r²SCAN+rVV10 run on Sr5P3H (10-13) (P63/mcm) (remark: perhaps lowered by a distortion) finished: γ_surf = 0.85 J m-2
r2SCAN run on Si16BC14N (0 4 1) (Pmm2) (remark: may be polar) finished: γ_surf = 3.55 J m-2
r2SCAN run on TlBaLaSi3O9 (1 0 0) (Cc) (remark: may be polar) finished: γ_surf = 0.96 J m-2
r2SCAN run on Nb3Cu (P4/nmm), (001) surface finished: γ_surf = 2.11 J m-2